Calculated properties

A neutral nitrogen interstitial (N_i) in CoTa2V3 [R-3m] (24-atom host supercell) was studied in DFT-r2SCAN, where its max. displacement of host atoms equals 0.393 angstrom.